{"formula": "Zn2PbSi6As8", "sg": "P4332", "xc": "r2SCAN meta-GGA", "formation energy [eV per atom]": -0.2}
{"formula": "hexagonal ordered Sc3In0.5Ga0.5", "sg": "P-6m2", "xc": "r2SCAN meta-GGA", "formation energy [eV per atom]": -0.4}
{"formula": "RbGeI2Cl", "sg": "Cm", "xc": "r2SCAN+rVV10", "formation energy [eV per atom]": -1.1}
{"formula": "tetragonal NdNa2HSiO4", "sg": "I4/mcm", "xc": "r2SCAN meta-GGA", "formation energy [eV per atom]": -2.5}
{"formula": "1T-vanadium diselenide", "case": "without spin polarization", "xc": "r2SCAN+rVV10", "formation energy [eV per atom]": -0.8}
{"formula": "monoclinic Al3Mn2Si", "sg": "C2", "case": "without spin polarization", "xc": "r2SCAN meta-GGA", "formation energy [eV per atom]": -0.1}
{"formula": "orthorhombic CuLiNaP", "sg": "Pmn2_1", "xc": "r2SCAN meta-GGA", "formation energy [eV per atom]": -0.4}
{"formula": "PaV2Ge2C", "sg": "P4/mmm", "xc": "r2SCAN meta-GGA", "formation energy [eV per atom]": -0.6}
{"formula": "tetragonal Bi2HgLa", "sg": "P4/mmm", "xc": "r2SCAN+rVV10", "formation energy [eV per atom]": -0.6}
{"formula": "NaCu5S3", "sg": "P6322", "xc": "r2SCAN+rVV10", "formation energy [eV per atom]": -0.4}
{"formula": "cubic AlNiGe", "sg": "F-43m", "xc": "DFT (PBEsol)", "formation energy [eV per atom]": -0.5}
{"formula": "tetragonal silicon dicarbodiimide", "sg": "P-4n2", "xc": "r2SCAN meta-GGA", "formation energy [eV per atom]": -0.2}